We ran r2SCAN+rVV10 on an O atom (bonded to 2 H, and to Hf of the surface; donating an H bond to F) of intact adsorbed H2O on fluorinated monoclinic HfO$_{2}$($\bar{1}$11) surface (18.3 F/nm²) (adsorbate coverage of 0.76 per nm²) (remark: the surface is metastable, as it has a lower form; a bond of the surface opens) and found that its min. O-H bond distance is 0.97 Å, its d$_{max}$(O–H) is 0.98 Å, its d(O–Hf_surf) is 2.27 Å, its H···F hydrogen-bond length (as donor) is 1.67 Å and its vertical distance above the highest heavy atom of the adsorbate-free surface is 0.0 Å.